Simulation summary

Mn (space group I-43m), point defect Zn<sub>Mn</sub> (site 3 of 4), 1 out of 29 by PET-OMat-S (machine-learned potential) → substitution energy E<sub>sub</sub> 1.16 eV
Heusler MnCo<sub>2</sub>Ge, point defect Zn<sub>Ge</sub>, 1 out of 8 by PET-OMat-S (machine-learned potential) → substitution energy E<sub>sub</sub> 0.53 eV
Ga<sub>3</sub>AlP<sub>3</sub>As (space group Pmm2), point defect Pb<sub>Al</sub>, 1 out of 4 by r2SCAN meta-GGA → substitution energy E<sub>sub</sub> 2.70 eV
TaAs (space group I4<sub>1</sub>md), Ta-site vanadium, 1 out of 18 by r2SCAN meta-GGA → substitution energy E<sub>sub</sub> 0.39 eV
Mg<sub>4</sub>PbP<sub>2</sub>As<sub>2</sub> (space group P4/mmm), point defect Ge<sub>As</sub> (4-fold site), 1 out of 8 by r2SCAN meta-GGA → substitution energy E<sub>sub</sub> 0.17 eV
ScAlO<sub>3</sub> perovskite (space group Pnma), point defect Ta<sub>Al</sub>, 1 out of 8 by DFT (PBEsol) → substitution energy E<sub>sub</sub> 4.14 eV
LaSc<sub>2</sub>Zn (space group P4/mmm), point defect Lu<sub>Sc</sub>, 1 out of 16 by DFT (PBEsol) → substitution energy E<sub>sub</sub> 0.05 eV
Y<sub>3</sub>IrPdAgIn<sub>3</sub> (space group P3), point defect Sn<sub>In</sub>, 1 out of 9 by DFT-LDA (remark: doubtful: it includes the strain energy of another functional's geometry) → substitution energy E<sub>sub</sub> -0.32 eV
CdHgTe<sub>2</sub> (space group P3m1), point defect In<sub>Cd</sub> (site 3 of 3), 1 out of 9 by DFT (PBEsol) (remark: doubtful) → substitution energy E<sub>sub</sub> 0.52 eV
Y<sub>2</sub>ZrSb<sub>3</sub> (space group I4/mmm), point defect Bi<sub>Sb</sub> (next to 2 Y and 4 Zr), 1 out of 15 by DFT-LDA (remark: doubtful: it includes the strain energy of another functional's geometry) → substitution energy E<sub>sub</sub> 0.44 eV
W<sub>3</sub>VS<sub>6</sub>Se<sub>2</sub> (space group Imm2), point defect P<sub>S</sub> (next to 3 W), 1 out of 12 by MACE-MPA-0 (machine-learned potential) (remark: doubtful: it includes the strain energy of another functional's geometry) → substitution energy E<sub>sub</sub> 1.27 eV
L10 AuCu, point defect Sb<sub>Cu</sub>, 1 out of 16 by r2SCAN+SOC → substitution energy E<sub>sub</sub> 1.12 eV
Z phase (NbCrN), point defect Pb<sub>Nb</sub>, 1 out of 8 by PET-MAD-S 1.6 (machine-learned potential) → substitution energy E<sub>sub</sub> 6.97 eV
Hf<sub>2</sub>NbSb (space group P4/mmm), point defect Ta<sub>Nb</sub>, 1 out of 8 by OFR2 → substitution energy E<sub>sub</sub> 0.21 eV
magnetite (Fe<sub>3</sub>O<sub>4</sub>) (space group Fd-3m), point defect Cl<sub>O</sub>, 1 out of 16 by HSE06 hybrid DFT (remark: doubtful: it includes the strain energy of another functional's geometry) → substitution energy E<sub>sub</sub> 1.80 eV
KGa3 (space group F222), Hg substituting for Ga (6-fold site), 1 in 18 by PET-OMAD-S (machine-learned potential) → substitution energy E<sub>sub</sub> 0.05 eV